formula	system	method	remark	result
otherwise H-terminated Si(001)-(2×1) with rebonded SB steps	reaction Si3H8(g) → Si2H5* + SiH3* (dissociative adsorption) at the two atoms of the upper terrace's last dimer (bare Si and bare Si), 4.73 nm² cell	RPBE//r2SCAN+rVV10	r2SCAN+rVV10 missed its lab check on barriers	activation energy from the adsorbed state 0.27 eV; TS energy vs. separated reactants 0.62 eV; barrier for the reverse reaction 2.35 eV; max(Ej − Ei) over all states i and later states j of the reaction path 0.62 eV
H-covered Si(001)-2×1	reaction SnCl4(g) + H* → SnCl3* + HCl(g) (exchange with a surface group; the two bonds swap partners) at a surface Ge atom next to Si, 2.36 nm² cell	ωB97M-V//r2SCAN+rVV10 with a CCSD(T) cluster correction	not checked against measurements; a lower path may exist	activation energy from the adsorbed state 1.59 eV; TS energy vs. separated reactants 1.13 eV; reverse reaction barrier relative to the adsorbed product state 1.97 eV; energetic span of the reaction path, desorption included (largest rise from any state to a later one) 1.59 eV
(101)-oriented α-cristobalite SiO2 with 4.9 single surface silanol groups per square nanometer	etch step (*O)2SiF2 + CH2F2(g) → (*O)SiF3 + *OCH2F (CH2F2 breaking the Si-O back bond; once the site has reacted with 1 HF), 1.63 nm² cell	HSE06-D3(BJ)//r2SCAN+rVV10	r2SCAN+rVV10 missed its lab check on barriers	activation energy from the adsorbed state 2.55 eV; ETS (relative to separated reactants) 2.25 eV; reverse activation barrier 2.24 eV; overall forward barrier (maximum energy rise between any two states in reaction order) 2.55 eV
bare W(110)	reaction LaCp3 → C15H14La* + H* (by C-H scission; LaCp3 = tris(cyclopentadienyl)lanthanum), 1.13 nm² cell	RPBE//r2SCAN+rVV10	r2SCAN+rVV10 missed its lab check on barriers; crowded by its periodic images; the adsorbed molecule has a nearly broken bond	activation barrier from the adsorbed state 0.22 eV
germanium (100) surface in the 2×1 reconstruction with one hydrogen atom at each end of every dimer	etch step (*Ge)2(*GeH)GeF + HF(g) + HF(g) → (*Ge)2GeF2 + *GeH2 + HF(g) (HF breaking the Ge-Ge dimer bond, with a second HF as the proton's relay), 1.28 nm² cell	HSE06-D3(BJ)//r2SCAN+rVV10	r2SCAN+rVV10 missed its lab check on barriers; a higher saddle may lie on the way	activation energy from the adsorbed state 1.73 eV; ETS (relative to separated reactants) 0.87 eV; activation energy of the reverse reaction starting from the adsorbed products 1.76 eV
pristine TiN(100)	reaction toluidine → C7H8N* + H* (by C-H scission, on the surface's metal atoms; toluidine = p-toluidine), 1.16 nm² cell	optB88-vdW//r2SCAN+rVV10	r2SCAN+rVV10 missed its lab check on barriers	activation barrier from the adsorbed state 1.62 eV; apparent activation energy relative to the separated reactants 0.15 eV
bare Cu(111)	reaction Hf(OiPr)4 → Hf(OiPr)3* + OiPr* (Hf(OiPr)4 = tetraisopropoxohafnium), 1.48 nm² cell	optB88-vdW//r2SCAN+rVV10	r2SCAN+rVV10 missed its lab check on barriers	activation barrier from the adsorbed state 0.59 eV; apparent activation energy relative to the separated reactants -1.11 eV
β-Si3N4(0001) surface with 6.0 NH2/nm² and 6.0 NH/nm²	reaction N-H* + SiMe2(NMe2)2 → N-SiMe2(NMe2)* + HNMe2 (first ligand exchange), 1.50 nm² cell	ωB97M-V//r2SCAN+rVV10	r2SCAN+rVV10 missed its lab check on barriers	activation energy from the adsorbed state 1.76 eV; TS energy vs. separated reactants 1.12 eV; reverse reaction barrier relative to the adsorbed product state 1.91 eV; energetic span of the reaction path, desorption included (largest rise from any state to a later one) 1.76 eV
amorphous HfO2 surface bearing 6.7 OH groups per nm²	reaction O-H* + SiMe3(OMe) → O-SiMe3* + MeOH (SiMe3(OMe) = methoxytrimethylsilane), 1.19 nm² cell	HSE06-D3(BJ)//r2SCAN+rVV10	r2SCAN+rVV10 missed its lab check on barriers; one patch of a glass that a learned potential made	activation barrier from the adsorbed state 1.12 eV; apparent activation energy relative to the separated reactants -0.27 eV
clean (0001) surface of ruthenium	reaction C4H9S* + NH3 → BuSH + NH2* at a full inhibitor layer of butanethiol (bound by BuSH → C4H9S* + ½ H2; 5.7 per nm²), 1.57 nm² cell	RPBE//r2SCAN+rVV10	r2SCAN+rVV10 missed its lab check on layers' densities and losses; a higher saddle may lie on the way; includes a rearrangement of the surface	activation barrier from the adsorbed state 1.53 eV